DFT results

Tm6UO12 [R-3], at 300 K
functional: DFT (r2SCAN)
phonon frequency below which 50% of the heat is carried: 48 cm-1
phonon frequency below which 90% of the heat is carried: 133 cm-1

Zr9V4S [Cmcm], S 2p core level, reference: 2H-TaS2, in space group 194
functional: DFT (r2SCAN)
core-level binding energy referenced to the Fermi level: 163.05 eV
BE shift: 2.24 eV
initial-state contribution to the core-level shift: 2.08 eV
screening contribution to the core-level shift: 0.17 eV

Ba2GeP2 [#14]
functional: r²SCAN+rVV10 and r²SCAN
average LO phonon energy: 25 meV

TiF4 (titanium fluoride) [#14]
functional: r²SCAN+rVV10
vibrational free energy F_vib at T = 50 K: 60 meV atom⁻¹
vibrational free energy F_vib at T = 100 K: 58 meV atom⁻¹
vibrational free energy F_vib at T = 200 K: 46 meV atom⁻¹
vibrational free energy F_vib at T = 298 K: 26 meV atom⁻¹
vibrational free energy F_vib at T = 600 K: -71 meV atom⁻¹
vibrational free energy F_vib at T = 1000 K: -257 meV atom⁻¹

AgNO2 [#44]
functional: r²SCAN+rVV10
nonpolar reference energy per atom above the polar state: 979 meV atom⁻¹

Br2Li5N [#71], electron transport
functional: r²SCAN + spin-orbit coupling
Seebeck coefficient at 600 K and a carrier concentration of 1e+18 cm⁻³: -459 uV/K
Seebeck coefficient at 600 K and a carrier concentration of 1e+19 cm⁻³: -265 uV/K
Seebeck coefficient at 600 K and a carrier concentration of 1e+20 cm⁻³: -103 uV/K

Ag2MgSnS4 (silver magnesium tin sulfide) [#82]
functional: DFT (r2SCAN)
sum of the 0 K compliance matrix elements S11 and S12: 23.4 1/TPa
S13 at 0 K: -17.6 1/TPa
S33 at 0 K: 41.6 1/TPa

BiCa4OP [#107]
functional: DFT (r2SCAN)
remark: signs depend on the cell's orientation
second-order nonlinear coefficient d33: 7.72 pm/V
second-order nonlinear coefficient d31: -2.84 pm/V